DFT results

compound; symmetry; method; result
Mg6PtZn; I4/mmm; r²SCAN; "Pt 5d electron count per atom (filled states) 9.5; Pt 5d-band center vs. EF (occupied states) -3.48 eV; Zn 3d electron count per atom (filled states) 10; Zn 3d-band center vs. EF (occupied states) -7.84 eV"
Cu3TeS2; C2/m; r²SCAN; "S 3p electron count per atom (filled states) 4.9; S 3p-band center vs. EF (occupied states) -3.85 eV"